crystal, method, remark, result
"Si–28% Ge alloy with gallium doping of 10^19.91 cm⁻³, grown at 760 °C under a hydrogen partial pressure of 10^−1 bar and post-annealed at 300 °C", our DFT code (r²SCAN), -, log₁₀ of the free-hole density nh in cm⁻³ 19.91; thermal ionisation energy of the acceptor 0.0310 eV; log₁₀(solubility/cm⁻³) 20.28; supersaturation expressed as a chemical potential difference -0.165 eV
"SnO:K (N_K = 10^17 cm⁻³, T_growth = 400 °C, anion share = 1)", our DFT code (r²SCAN), -, log₁₀ of the free-hole density nh in cm⁻³ 19.35; supersaturation expressed as a chemical potential difference -0.133 eV
"ZnSe, doped with 10^19.4 cm⁻³ N, grown at 300 °C with anion share 0.31 and 10^0 bar of hydrogen", VASP (PBEsol), -, log₁₀ of the free-hole density nh in cm⁻³ 15.30; supersaturation expressed as a chemical potential difference 0.334 eV
4H-SiC grown at T = 1900 °C with anion share 0.8 and doped with Al to 10^18 cm^-3, VASP (PBEsol with hybrid band edges), -, log₁₀ of the free-hole density nh in cm⁻³ 15.88; thermal ionisation energy of the acceptor 0.354 eV; decimal logarithm of the compensation charge density in cm⁻³ 14.26; log₁₀(solubility/cm⁻³) 19.93; supersaturation expressed as a chemical potential difference -1.39 eV
"InP doped to 10^18 cm⁻³ with magnesium, grown at 600 °C in 10^−4 bar of hydrogen with the anion chemical potential a fraction 0 of the way from the anion-poor to the anion-rich limit, and subsequently annealed at 600 °C", our DFT code (r²SCAN), -, log₁₀ of the free-hole density nh in cm⁻³ 17.82; thermal ionisation energy of the acceptor 0.0331 eV; decimal logarithm of the compensation charge density in cm⁻³ 16.97; supersaturation expressed as a chemical potential difference -0.0787 eV
"GaSb, doped with 10^18.82 cm⁻³ Zn, grown at 400 °C with anion share 0.4", VASP (PBEsol with hybrid band edges), -, log₁₀ of the free-hole density nh in cm⁻³ 18.82; decimal logarithm of the compensation charge density in cm⁻³ 13.49; log₁₀(solubility/cm⁻³) 19.90; supersaturation expressed as a chemical potential difference -0.345 eV
"GaAs incorporating 50% GaP and 10^18.55 beryllium atoms per cm³, grown at 800 °C with anion share 0.57 under a hydrogen pressure of 10^−1 bar and subsequently heat-treated at 550 °C", our DFT code (r²SCAN), -, log₁₀ of the free-hole density nh in cm⁻³ 18.55; thermal ionisation energy of the acceptor 0.0297 eV; decimal logarithm of the compensation charge density in cm⁻³ 12.05; supersaturation expressed as a chemical potential difference -0.787 eV
"InAs:Be (N_Be = 10^18.85 cm⁻³, T_growth = 900 °C, anion share = 0.5)", VASP (PBEsol), -, log₁₀ of the free-hole density nh in cm⁻³ 18.88; decimal logarithm of the compensation charge density in cm⁻³ 15.65; supersaturation expressed as a chemical potential difference -0.599 eV
"AlSb:Ge (N_Ge = 10^18.5 cm⁻³, T_growth = 800 °C, anion share = 0)", VASP (PBEsol), -, log₁₀ of the free-hole density nh in cm⁻³ 18.50; thermal ionisation energy of the acceptor 0.0287 eV; supersaturation expressed as a chemical potential difference -0.662 eV
"GaSe, doped with 10^16 cm⁻³ Cd and 10^16 cm⁻³ O, grown at 575 °C with anion share 1", our DFT code (r²SCAN), -, log₁₀ of the free-hole density nh in cm⁻³ 15.93; thermal ionisation energy of the acceptor 0.124 eV; log₁₀(solubility/cm⁻³) 16.62; supersaturation expressed as a chemical potential difference -0.172 eV
"CuI, doped with 10^16 cm⁻³ Se, grown at 350 °C with anion share 0.69", HSE (33% exact exchange) defect energies in mass action, -, log₁₀ of the free-hole density nh in cm⁻³ 19.93; decimal logarithm of the compensation charge density in cm⁻³ 14.1; log₁₀(solubility/cm⁻³) 16.89; supersaturation expressed as a chemical potential difference -0.111 eV
"20% BP-alloyed BAs:Be (N_Be = 10^19.7 cm⁻³, T_growth = 900 °C, anion share = 0.2)", our DFT code (r²SCAN), -, log₁₀ of the free-hole density nh in cm⁻³ 19.70; thermal ionisation energy of the acceptor 0.0516 eV; log₁₀(solubility/cm⁻³) 19.42; supersaturation expressed as a chemical potential difference 0.133 eV
"ZnTe:P (N_P = 10^17.65 cm⁻³, T_growth = 450 °C, anion share = 0.35)", VASP (PBEsol), -, log₁₀ of the free-hole density nh in cm⁻³ 17.56; thermal ionisation energy of the acceptor 0.0447 eV; supersaturation expressed as a chemical potential difference -0.463 eV
4H-SiC grown at T = 2200 °C with anion share 1 and doped with Ga to 10^19.5 cm^-3, our DFT code (r²SCAN), -, log₁₀ of the free-hole density nh in cm⁻³ 18.56; decimal logarithm of the compensation charge density in cm⁻³ 14.52; supersaturation expressed as a chemical potential difference -0.537 eV
"InP incorporating 15% AlP and 10^18.3 zinc atoms per cm³, grown at 720 °C with anion share 0.75 under a hydrogen pressure of 10^−1 bar and subsequently heat-treated at 550 °C", VASP (PBEsol), -, log₁₀ of the free-hole density nh in cm⁻³ 18.16; thermal ionisation energy of the acceptor 0.0449 eV; decimal logarithm of the compensation charge density in cm⁻³ 14.53; supersaturation expressed as a chemical potential difference -0.208 eV
"Si with 5% Ge, doped with 10^18.5 cm⁻³ Ga, grown at 700 °C", VASP (PBEsol with hybrid band edges), -, log₁₀ of the free-hole density nh in cm⁻³ 18.35
"Ga-doped GeSi (50% Si, [Ga] = 10^19.85 cm⁻³) grown at 900 °C", "HSE (25% exact exchange in Si, 33% in Ge) defect energies with mass action", -, log₁₀ of the free-hole density nh in cm⁻³ 19.85; supersaturation expressed as a chemical potential difference -0.227 eV
"as-grown Si:Ga (Ga concentration 10^19 cm⁻³, growth at 1000 °C)", VASP (PBEsol with hybrid band edges), -, log₁₀ of the free-hole density nh in cm⁻³ 19.00; decimal logarithm of the compensation charge density in cm⁻³ 13.07; supersaturation expressed as a chemical potential difference -0.308 eV
"CuGaSe₂ doped to 10^19.3 cm⁻³ with beryllium and prepared at a growth temperature of 925 °C, a copper share of 1 and an anion share of 1", VASP (PBEsol with hybrid band edges), -, log₁₀ of the free-hole density nh in cm⁻³ 18.53; decimal logarithm of the compensation charge density in cm⁻³ 20.5; supersaturation expressed as a chemical potential difference -0.413 eV
"WS₂:Nb (N_Nb = 10^18.7 cm⁻³, T_growth = 900 °C, anion share = 0.65)", VASP (PBEsol), -, log₁₀ of the free-hole density nh in cm⁻³ 18.12; supersaturation expressed as a chemical potential difference -1.03 eV
"5% MoS₂-alloyed WS₂:Nb (N_Nb = 10^20.6 cm⁻³, T_growth = 900 °C, anion share = 0.87)", VASP (PBEsol with hybrid band edges), -, log₁₀ of the free-hole density nh in cm⁻³ 20.60; supersaturation expressed as a chemical potential difference 0.143 eV
"GaAs doped to 10^18.45 cm⁻³ with zinc, grown at 600 °C in 10^−1 bar of hydrogen with the anion chemical potential a fraction 0.45 of the way from the anion-poor to the anion-rich limit, and subsequently annealed at 550 °C", our DFT code (r²SCAN), -, log₁₀ of the free-hole density nh in cm⁻³ 18.45; supersaturation expressed as a chemical potential difference -0.709 eV
"AlSb with 11% AlAs, doped with 10^18.5 cm⁻³ Mg, grown at 900 °C with anion share 0.7", our DFT code (r²SCAN), -, log₁₀ of the free-hole density nh in cm⁻³ 18.45; thermal ionisation energy of the acceptor 0.0340 eV; supersaturation expressed as a chemical potential difference -0.655 eV
"(Ta, O) co-doped MoS₂–5% WS₂ (10^20.6 cm⁻³ Ta, 10^16.3 cm⁻³ O) annealed at 675 °C after growth at 800 °C in 10^−4 bar of hydrogen at anion share 0", our DFT code (r²SCAN), "hydrogen from H2 or its compound with the anion, whichever gives it the lower chemical potential", log₁₀ of the free-hole density nh in cm⁻³ 20.60; supersaturation expressed as a chemical potential difference -0.0472 eV